Simulation summary

Compound	Space group	Case	Theory	Remark	Result
β-Si3N4	-	tantalum-for-silicon substitution, charge 0, spin 1/2, about Cs symmetry, nucleus: Si with 4 N at 1.70 to 1.73 Å, 3.2 Å from the atom with the most spin	r2SCAN on HSE06 geometries	the isotropic part lacks core polarization	isotropic ²⁹Si hyperfine coupling a -29.5 MHz; axial ²⁹Si hyperfine coupling b (A∥ = a + 2b) -1.93 MHz
adsorbate-free MgO(100)	-	reaction Mg* + TaCl5(g) → [1 Ta in Mg's place, with 3 Cl adsorbed]* + MgCl2(g) at a top Mg atom (originally bonded to 5 O), periodic surface cell, 1.41 nm² in area	rev-vdW-DF2//r2SCAN+rVV10	not checked against measurements	reaction energy of the conversion -1.38 eV
zinc blende Ga0.75Sc0.25N with Lu on 2.08% of the cation sites	-	stress-free, one quasi-random Ga35Sc12LuN48 cell	r2SCAN+rVV10	-	effective coordination number of Ga 4.0; mean bond length of Ga 1.960 Å; effective coordination number of Sc 4.0; mean bond length of Sc 2.069 Å; effective coordination number of Lu 4.0; mean bond length of Lu 2.138 Å
clean Cu(111)	-	Mo atom (in Cl3MoO; bonded to O and 3 Cl, and to 2 Cu of the surface) of the adsorbed product of the step MoOCl4 → MoOCl3* + Cl*, areal coverage of 1.14 per square nanometer	r2SCAN+rVV10	may be in another magnetic state; the product may have lower forms	bond length Mo-O 1.66 Å; shortest bond length Mo-Cl 2.42 Å; longest bond length Mo-Cl 2.50 Å; shortest bond length Mo-Cu (to the surface) 2.46 Å; longest bond length Mo-Cu (to the surface) 3.08 Å; height above the adsorbate-free surface's top heavy atom 2.3 Å
gas-phase electron-impact dissociative ionization GaCl2(NH2) + e⁻ → Cl⁺ + GaCl(NH2) + 2e⁻	-	-	PBE0-D3(BJ)//ωB97X-D3(BJ)	not checked against measurements	thermochemical threshold energy at 0 K 17.26 eV
bond cleavage in adsorbed SiBr2Cl2 yielding SiBr2Cl* + Cl* on the Mo/Si termination of tetragonal MoSi2(110)	-	-	optB88-vdW//rev-vdW-DF2	the same calculation in rev-vdW-DF2 missed its lab check; the barrier may be too low, as DFT didn't follow the whole path	activation barrier from the adsorbed reactant 0.36 eV; energy of the transition state relative to the gas-phase reactant -1.94 eV
the gas-phase dissociative electron attachment e⁻ + In(allyl)3 → In(allyl)2 + allyl⁻	-	-	r2SCAN-D4//ωB97X-D3(BJ)	not checked against measurements	thermochemical threshold energy at 0 K 1.18 eV
slab model of the orthorhombic Pca21 HfO2 (100) surface (free-standing, 2 cation layers)	-	polar axis: c, in-plane lattice: relaxed, reference area: as cut, adsorbates: none	one-shot HSE06 on r2SCAN+rVV10 orbitals and geometries	not checked against measurements; the film left that phase as it relaxed, and what it became depends on the search	excess energy per surface area (mean of both faces, relative to the crystal) 0.703 J/m²; energy relative to the bulk monoclinic (P21/c) phase 626.1 meV per cation
In-Ga-Zn oxide (amorphous, 2:1:3 metal atomic ratio)	-	H atom (neighbours Zn at 1.83 Å (which has 4 O), Zn at 1.88 Å (4 O); nearest O at 2.20 and 2.26 Å) with the most spin in its sphere at interstitial H (charge 0; as H on metal; nearest metals Zn at 1.8 Å, Zn at 1.9 Å, Zn at 2.6 Å, Ga at 2.6 Å and Zn at 3.0 Å)	r2SCAN	a learned potential made the glass; the structure isn't a minimum in HSE06; this form is never the stable one in HSE06	isotropic ¹H hyperfine coupling 929 MHz; principal ¹H hyperfine value (smallest in size) 928 MHz; principal ¹H hyperfine value (middle in size) 929 MHz; principal ¹H hyperfine value (largest in size) 930 MHz
fourth intermediate in the aqueous cleavage of the Si-N bond of Si(NH2)3-NHSiH3 (a cluster model of silicon nitride) by water (helped by H2SO4)	-	3 further explicit waters, etchant at 1 mol/L, its parts already together, associative path; at this point: adduct	B3LYP-D4/C-PCM	-	Si-N distance (bond to the leaving group) 1.773 Å
TiAl3	I4/mmm	ruthenium-for-aluminum substitution, Al 2b site, D0_22 structure	r2SCAN + defect scattering theory	not checked against measurements	residual resistivity in the dilute limit (averaged over directions) 31.9 μΩ cm per at.%; residual resistivity in the dilute limit (along a) 25.1 μΩ cm per at.%; residual resistivity in the dilute limit (along c) 45.6 μΩ cm per at.%
gaseous BF3(OMe2)	-	name: (dimethyl ether)trifluoroboron	ωB97M-V without VV10//ωB97X-D3(BJ)	-	dipole moment 5.48 D